{"formula": "Si(111) surface with each topmost Si atom bonded to one H atom", "case": "etch step (*Si)3SiI + HI(g) → (*Si)2SiI2 + *SiH (HI breaking the Si-Si back bond), 1.15 nm² cell", "xc": "transition-state theory on HSE06-D3(BJ)//r²SCAN+rVV10 with a CCSD(T) cluster correction", "remark": "r2SCAN+rVV10 missed its lab check on barriers", "log₁₀ of the barrier-crossing rate (s⁻¹ per free site) from the gas phase at 25 °C and 1 Torr": -32.7, "log₁₀ of the barrier-crossing rate (s⁻¹ per free site) from the gas phase at 250 °C and 1 Torr": -17.4, "log₁₀ of the barrier-crossing rate (s⁻¹ per free site) from the gas phase at 600 °C and 1 Torr": -9.2, "log10(k/s⁻¹) for barrier crossing from the adsorbed state at 25 °C": -26.2, "log10(k/s⁻¹) for barrier crossing from the adsorbed state at 250 °C": -9.7}
{"formula": "diamond(111), with one H on each top C atom", "case": "etch step (*C)3CH + HF(g) → (*C)3CF + H2(g) (HF replacing H), 0.88 nm² cell", "xc": "transition-state theory on HSE06-D3(BJ)//r²SCAN+rVV10 with a ωB97M-V cluster correction", "remark": "r2SCAN+rVV10 missed its lab check on barriers", "log₁₀ of the barrier-crossing rate (s⁻¹ per free site) from the gas phase at 25 °C and 1 Torr": -56.3, "log₁₀ of the barrier-crossing rate (s⁻¹ per free site) from the gas phase at 250 °C and 1 Torr": -30.4, "log₁₀ of the barrier-crossing rate (s⁻¹ per free site) from the gas phase at 600 °C and 1 Torr": -16.4, "log10(k/s⁻¹) for barrier crossing from the adsorbed state at 25 °C": -49.5}